{"formula": "α-cristobalite SiO2(101) with OSiMe3 and OH coverages of 2.4 and 2.4 nm⁻²", "case": "O atom (in C5H8O2; bonded to H and C; donating an H bond to O) of reacted acetylacetone (enol) (turned into C6H11O2 (with CH3 from the slab, on Si)), 0.61 nm⁻² coverage", "xc": "r²SCAN ΔSCF on r²SCAN+rVV10 geometries", "remark": "its lab check passed, but had no case like this; one of several forms of this termination; other products may be lower", "core-level O 1s binding energy (from the vacuum level of the adsorbate-free surface, calibrated to one measured line) [eV]": 537.25, "core-level O 1s binding-energy shift (relative to the substrate's own line) [eV]": -0.02, "initial-state part of the O 1s shift (relative to the substrate's own line) [eV]": 0.03, "final-state (screening) part of the O 1s shift (relative to the substrate's own line) [eV]": -0.05}